{"compound": "HfWO4", "space_group": "P4/mmm", "system": "+1.5% uniaxial strain along [001]", "method": "revPBE", "density of states within about 0.2 eV of the Fermi level [states/eV per atom]": 0.771}